Computed values

With r2SCAN+U, we obtain for La3BiFe4O12 [R3] a theoretical density of 7.09 g/cm3. Calculations on Al4SnSb2Te [I-4, No. 82] with r2SCAN+rVV10 yield a theoretical density of 4.19 g/cm3, an energy above the lowest-energy combination of other phases of 46 meV/atom and a cohesion energy of 3.50 eV atom⁻¹. Calculations on Cu3VO4 [I-42m, No. 121] with r2SCAN+U yield a theoretical density of 5.40 g/cm3. Calculations on Sr3Ge2N2 [P21/m] with r2SCAN+rVV10 yield a theoretical density of 4.69 g/cm3, an energy above the lowest-energy combination of other phases of -7 meV/atom, a cohesion energy of 4.22 eV atom⁻¹ and a D(EF) of 0.15 per eV per atom. With DFT (r2SCAN), we obtain for Ag2ZnSiO4 [P21] a theoretical density of 5.90 g/cm3, an energy above the lowest-energy combination of other phases of 26 meV/atom and a cohesion energy of 4.50 eV atom⁻¹. With DFT (r2SCAN), we obtain for Au3InO6 [R-3m] a theoretical density of 8.38 g/cm3, an energy above the lowest-energy combination of other phases of 55 meV/atom and a cohesion energy of 3.52 eV atom⁻¹. With DFT (r2SCAN), we obtain for BeSiO3 [Ibam] a theoretical density of 2.69 g/cm3, an energy above the lowest-energy combination of other phases of 28 meV/atom and a cohesion energy of 6.38 eV atom⁻¹. With DFT (r2SCAN), we obtain for CuBS2 [I-42d] a theoretical density of 4.08 g/cm3 and an energy above the lowest-energy combination of other phases of -15 meV/atom. Calculations on NiSeS [I4/m, No. 87] with r2SCAN+rVV10 yield a theoretical density of 4.96 g/cm3, an energy above the lowest-energy combination of other phases of 160 meV/atom, a cohesion energy of 3.81 eV atom⁻¹ and a D(EF) of 0.42 per eV per atom. With r2SCAN+rVV10, we obtain for In2Se5 [C2, No. 5] a theoretical density of 5.24 g/cm3, an energy above the lowest-energy combination of other phases of 38 meV/atom and a cohesion energy of 3.12 eV atom⁻¹. Experiment gives LiCoO2 (α-NaFeO2 type, R-3m) a density of 5.16 g/cm³. Calculations on LiCoO2 [Pnma, No. 62] with DFT (r2SCAN) yield a theoretical density of 5.31 g/cm3, an energy above the lowest-energy combination of other phases of 55 meV/atom and a cohesion energy of 4.69 eV atom⁻¹. Calculations on SrGa2Ge2As2 [R-3m, No. 166] with r2SCAN+rVV10 yield a theoretical density of 5.24 g/cm3, an energy above the lowest-energy combination of other phases of 3 meV/atom and a cohesion energy of 3.74 eV atom⁻¹. With DFT (r2SCAN), we obtain for ordered Ta0.5Nb0.5Ni4 [P4/m, No. 83] a theoretical density of 10.52 g/cm3, an energy above the lowest-energy combination of other phases of 54 meV/atom, a cohesion energy of 5.36 eV atom⁻¹ and a D(EF) of 1.18 per eV per atom. With DFT (r2SCAN), we obtain for TlAlGe2O6 [I41/a, No. 88] a theoretical density of 4.83 g/cm3, an energy above the lowest-energy combination of other phases of 9 meV/atom and a cohesion energy of 5.10 eV atom⁻¹. Calculations on ScNiP [Pnma] with DFT (r2SCAN) yield a theoretical density of 5.39 g/cm3, a cohesion energy of 5.30 eV atom⁻¹ and a D(EF) of 0.05 per eV per atom. Calculations on W3O7N [Amm2, No. 38] with DFT (r2SCAN) yield a theoretical density of 7.63 g/cm3, an energy above the lowest-energy combination of other phases of 47 meV/atom, a cohesion energy of 6.43 eV atom⁻¹ and a D(EF) of 0.19 per eV per atom. With r2SCAN+U, we obtain for NiTeO3 [Pnma] a theoretical density of 6.63 g/cm3 and an energy above the lowest-energy combination of other phases of 44 meV/atom. Calculations on ordered Hf0.5Ti0.5Ru [Fm-3m, No. 225] with DFT (r2SCAN) yield a theoretical density of 11.35 g/cm3, an energy above the lowest-energy combination of other phases of 35 meV/atom, a cohesion energy of 6.73 eV atom⁻¹ and a D(EF) of 0.16 per eV per atom. Calculations on Al4SiS8 [I-4m2] with DFT (r2SCAN) yield a theoretical density of 2.16 g/cm3 and a cohesion energy of 4.30 eV atom⁻¹. With DFT (r2SCAN), we obtain for YMg4Nb3 [P4/mmm, No. 123] a theoretical density of 4.41 g/cm3, an energy above the lowest-energy combination of other phases of 97 meV/atom, a cohesion energy of 3.74 eV atom⁻¹ and a D(EF) of 0.74 per eV per atom. Calculations on La4YCu [Cmcm, No. 63] with DFT (r2SCAN) yield a theoretical density of 5.98 g/cm3, a cohesion energy of 4.01 eV atom⁻¹ and a D(EF) of 0.955 per eV per atom. With r2SCAN+rVV10, we obtain for Y3Au3Bi4 [R3m] a theoretical density of 10.35 g/cm3, an energy above the lowest-energy combination of other phases of 80 meV/atom, a cohesion energy of 4.15 eV atom⁻¹ and a D(EF) of 0.14 per eV per atom. With r2SCAN+U, we obtain for CaV3O8 [P21/m, No. 11] a theoretical density of 3.53 g/cm3 and an energy above the lowest-energy combination of other phases of 21 meV/atom. Calculations on K4Tl8La4SeS11 [Pm] with r2SCAN+rVV10 yield a theoretical density of 5.30 g/cm3, an energy above the lowest-energy combination of other phases of 31 meV/atom and a cohesion energy of 4.11 eV atom⁻¹.